r2SCAN+rVV10 predicts that HgCa₂Sb in Amm2 has a total magnetic moment per atom of 0.00 μ_B/atom.

r2SCAN+rVV10 gives TaNi2Te2 in Pnma a mass density of 9.30 g/cm^3, an E_compound − E_competing phases of 3 meV atom⁻¹, a cohesion energy of 5.02 eV atom⁻¹ and a total DOS at the Fermi energy of 0.46 per eV per atom.